Simulation summary

r²SCAN predicts that a Ga atom (bonded to 5 O at 1.87 to 2.14 Å) in amorphous In-Ga oxide (In:Ga = 2:1) (defect-free, quenched sample 8) (remark: such values missed their lab check; a learned potential made the glass) has a quadrupole coupling C_Q of ⁷¹Ga of 15.4 MHz and a field-gradient asymmetry η of 0.55. LAK on r2SCAN geometries predicts that a Ga atom (bonded to 4 O; 3.71 Å from the defect) at interstitial H (charge -1; as a hydroxyl; nearest metals Zn at 2.3 Å, Ga at 2.4 Å, Ga at 2.5 Å, Ga at 2.7 Å and Ga at 2.8 Å) in amorphous oxide of Ga and Zn in the atomic ratio 2:1 (remark: such values missed their lab check; a learned potential made the glass; metals trap two of the electrons; includes a lasting rearrangement of the glass) has a quadrupole coupling C_Q of ⁷¹Ga of 22.1 MHz.